First-principles data

At the PBEsol level, NaLiTa2S4 (space group P-3m1) shows a hole eff. mass (directional harmonic avg.) of 0.606 m₀, a G_VRH of 59.78 GPa, an E_VRH of 146.5 GPa, a stiffness matrix element C11 of 200.2 GPa and a stiffness matrix element C12 of 52.05 GPa.